Simulation summary

Calculations on HfV₃S₃Se₅ (No. 6) with r2SCAN+D3(BJ) yield a V/N of 20.5 Å³ per atom. With DFT (PBEsol), we obtain for BaLaRuO₄ (No. 107) a V/N of 14.1 Å³ per atom. With PET-OMat-S (machine-learned potential), we obtain for ordered Mg₀.₅Zn₀.₅Se (No. 160) (-3% equibiaxial strain in (0001)) a V/N of 24.3 Å³ per atom. With DFT (PBEsol), we obtain for L11 PtCu (at a pressure of 3 GPa) a V/N of 13.2 Å³ per atom.